crystal  system  functional  remark  result
InGaZnO4 in the amorphous state  O atom (bonded to 2 In, 1 Ga and 1 Zn at 1.86 to 2.40 Å), defect-free, quenched sample 5  r2SCAN with semicore states  such values missed their lab check; a learned potential made the glass; the sign means little, as η is near 1  ¹⁷O C_Q -1.87 MHz
amorphous In-Ga-Zn-O (In:Ga:Zn = 2:1:1)  O atom (bonded to 3 In; 3.10 Å from the defect) at interstitial H (charge -1; as H on metal; nearest metals Zn at 1.6 Å, In at 1.8 Å, In at 3.2 Å, In at 3.4 Å and Ga at 3.5 Å)  LAK on r2SCAN geometries  such values missed their lab check; a learned potential made the glass; usually not the lowest form at this charge; includes a lasting rearrangement of the glass  ¹⁷O C_Q 3.64 MHz
amorphous In-Ga-Zn oxide (In:Ga:Zn = 3:1:2)  O atom (bonded to 3 In and 1 Zn; 3.57 Å from the defect) at interstitial H (charge -1; as a hydroxyl; nearest metals Zn at 2.2 Å, In at 2.4 Å, In at 2.6 Å, In at 2.7 Å and Ga at 3.0 Å)  r2SCAN  such values missed their lab check; a learned potential made the glass; metals trap two of the electrons, and in HSE06 such forms are almost never as stable as charge +1  ¹⁷O C_Q 2.48 MHz; quadrupolar asymmetry parameter ηQ 0.43
amorphous In-Ga-Zn oxide (In:Ga:Zn = 5:1:3)  O atom (bonded to 2 In and 2 Zn; 2.91 Å from the defect) at interstitial H (charge +1; as a hydroxyl; nearest metals Zn at 2.3 Å, Zn at 2.6 Å, In at 2.6 Å, In at 2.6 Å and Ga at 2.8 Å)  HSE06 on r2SCAN geometries  such values missed their lab check; a learned potential made the glass  ¹⁷O C_Q 3.85 MHz
Ga2O3 in the amorphous state  O atom (bonded to 3 Ga at 1.86 to 1.90 Å), defect-free, quenched sample 4  HSE06 on r2SCAN geometries  such values missed their lab check; a learned potential made the glass  ¹⁷O C_Q 6.30 MHz